Computed values

## InAuO (space group No. 111)
PBE+D4 results
near-Fermi-level density of states (DOS, window half-width ≈ 0.4 eV): 0.210 states/eV per atom

## RbAgCuBr4 (space group P42/mmc), +2% biaxial strain in the (100) plane
r2SCAN+D3(BJ) results
near-Fermi-level density of states (DOS, window half-width ≈ 0.4 eV): 0.177 states/eV per atom